Calculated properties

SiCl(CH3)2* → Si(CH3)2* + Cl* on Ru(0001); RPBE//rev-vdW-DF2; activation barrier from the adsorbed reactant 0.12 eV